First-principles data

Within r²SCAN+rVV10, InGeS3 (space group P-31m) is found to have a mean free path above which phonons carry half of the heat at room temperature (Boltzmann transport, r²SCAN) of 65.5 nm and a r2SCAN BTE 4ph share of heat-carrying phonon scattering at room temperature of 6.3 %.

Within r²SCAN, Y2MnO4(AsO4) (space group I-4m2) is found to have a mean free path above which phonons carry half of the heat at room temperature (Boltzmann transport, r²SCAN) of 34.5 nm and a r2SCAN BTE 4ph share of heat-carrying phonon scattering at room temperature of 6.9 %.

ZnInSbSe (space group R3m) was studied in r²SCAN+rVV10, where its mean free path above which phonons carry half of the heat at room temperature (Boltzmann transport, r²SCAN) equals 41.9 nm and its r2SCAN BTE 4ph share of heat-carrying phonon scattering at room temperature equals 23.1 %.

GaGe2Sb (space group I-42d) was studied in r²SCAN+rVV10, where its mean free path above which phonons carry half of the heat at room temperature (Boltzmann transport, r²SCAN) equals 230.8 nm and its r2SCAN BTE 4ph share of heat-carrying phonon scattering at room temperature equals 9.4 %.

AgCuZnSnTe4 (space group I-4) was studied in r²SCAN, where its mean free path above which phonons carry half of the heat at room temperature (Boltzmann transport, r²SCAN) equals 118.8 nm and its 4-phonon to total scattering rate ratio τ_4ph⁻¹/τ_tot⁻¹ for heat-carrying modes at room temperature (r2SCAN) equals 19 %.

Within r²SCAN, In5SnSb3Te (space group P1) is found to have a mean free path above which phonons carry half of the heat at room temperature (Boltzmann transport, r²SCAN) of 157.0 nm and a r2SCAN BTE 4ph share of heat-carrying phonon scattering at room temperature of 16.0 %.

HgInAsSe (space group R3m) was studied in r²SCAN+rVV10, where its mean free path above which phonons carry half of the heat at room temperature (Boltzmann transport, r²SCAN) equals 11.1 nm and its r2SCAN BTE 4ph share of heat-carrying phonon scattering at room temperature equals 39.0 %.

Within r²SCAN, Y3PtO (space group Cmcm) is found to have a mean free path above which phonons carry half of the heat at room temperature (Boltzmann transport, r²SCAN) of 6.1 nm, a r2SCAN BTE 4ph share of heat-carrying phonon scattering at room temperature of 10.4 % and a r2SCAN isotope effect P = (κ_pure − κ_nat)/κ_nat on the lattice thermal conductivity at room temperature of 0.04 %.

Within r²SCAN, 14H-carborundum is found to have a mean free path above which phonons carry half of the heat at room temperature (Boltzmann transport, r²SCAN) of 541.0 nm, an isotope-pure κph at room temperature, averaged over directions (BTE, r2SCAN) of 382.46 W m⁻¹ K⁻¹ and a r2SCAN BTE 4ph share of heat-carrying phonon scattering at room temperature of 1.1 %.

Mg2GaCr3S8 (space group R-3m) was studied in r²SCAN, where its mean free path above which phonons carry half of the heat at room temperature (Boltzmann transport, r²SCAN) equals 126.5 nm and its r2SCAN BTE 4ph share of heat-carrying phonon scattering at room temperature equals 4.3 %.

BiIn3Te2 (space group I4/mmm) was studied in r²SCAN+rVV10, where its mean free path above which phonons carry half of the heat at room temperature (Boltzmann transport, r²SCAN) equals 9.0 nm and its four-phonon contribution to the total scattering rate of heat-carrying phonons at room temperature (dispersion-corrected r2SCAN) equals 19.5 %.

Within r²SCAN, ZrCuSiAs-type LaMnAsO is found to have a mean free path above which phonons carry half of the heat at room temperature (Boltzmann transport, r²SCAN) of 41.1 nm and a r2SCAN BTE 4ph share of heat-carrying phonon scattering at room temperature of 6.5 %.

Within r²SCAN+rVV10, Si2Se (space group Cmcm) is found to have a mean free path above which phonons carry half of the heat at room temperature (Boltzmann transport, r²SCAN) of 52.3 nm and a r2SCAN BTE 4ph share of heat-carrying phonon scattering at room temperature of 12.6 %.

Within r²SCAN, Mg4Ti3O10 (space group Pbca) is found to have a mean free path above which phonons carry half of the heat at room temperature (Boltzmann transport, r²SCAN) of 5.8 nm and a r2SCAN BTE 4ph share of heat-carrying phonon scattering at room temperature of 14.7 %.

Within r²SCAN, Ca3Ga2Ge2SiO12 (space group I41/acd) is found to have a mean free path above which phonons carry half of the heat at room temperature (Boltzmann transport, r²SCAN) of 85.4 nm and a r2SCAN BTE 4ph share of heat-carrying phonon scattering at room temperature of 3.9 %.

Within r²SCAN, Ba3Nb2O7 (space group I4/mmm) is found to have a mean free path above which phonons carry half of the heat at room temperature (Boltzmann transport, r²SCAN) of 50.5 nm and a r2SCAN BTE 4ph share of heat-carrying phonon scattering at room temperature of 6.8 %.

Gd4Te7 (space group P-4m2) was studied in r²SCAN+rVV10, where its mean free path above which phonons carry half of the heat at room temperature (Boltzmann transport, r²SCAN) equals 12.4 nm and its r2SCAN BTE 4ph share of heat-carrying phonon scattering at room temperature equals 8.0 %.

Within r²SCAN, KMg2FeAlSi3O12 (space group P1) is found to have a mean free path above which phonons carry half of the heat at room temperature (Boltzmann transport, r²SCAN) of 11.9 nm, a r2SCAN BTE 4ph share of heat-carrying phonon scattering at room temperature of 11.2 % and a ratio of polycrystalline to single-crystal lattice thermal conductivity for 50 nm grains at room temperature in r2SCAN of 74.1 %.

Within r²SCAN, CuIn2AsS2 (space group I-4m2) is found to have a mean free path above which phonons carry half of the heat at room temperature (Boltzmann transport, r²SCAN) of 112.6 nm and a r2SCAN BTE 4ph share of heat-carrying phonon scattering at room temperature of 18.9 %.

Within r²SCAN, half-Heusler ScPtBi is found to have a mean free path above which phonons carry half of the heat at room temperature (Boltzmann transport, r²SCAN) of 87.5 nm and a r2SCAN BTE 4ph share of heat-carrying phonon scattering at room temperature of 8.4 %.

La3GdO (space group Pm-3m) was studied in r²SCAN, where its mean free path above which phonons carry half of the heat at room temperature (Boltzmann transport, r²SCAN) equals 29.0 nm and its r2SCAN BTE 4ph share of heat-carrying phonon scattering at room temperature equals 17.0 %.

Pd6Ag3Te (space group P21/m) was studied in r²SCAN, where its mean free path above which phonons carry half of the heat at room temperature (Boltzmann transport, r²SCAN) equals 4.5 nm and its r2SCAN BTE 4ph share of heat-carrying phonon scattering at room temperature equals 11.1 %.

Ga2BiAs (space group I-42d) was studied in r²SCAN+rVV10, where its mean free path above which phonons carry half of the heat at room temperature (Boltzmann transport, r²SCAN) equals 307.5 nm and its r2SCAN BTE 4ph share of heat-carrying phonon scattering at room temperature equals 10.2 %.

Within r²SCAN, Mg2ScCr3S8 (space group R-3m) is found to have a mean free path above which phonons carry half of the heat at room temperature (Boltzmann transport, r²SCAN) of 149.4 nm and a r2SCAN BTE 4ph share of heat-carrying phonon scattering at room temperature of 4.8 %.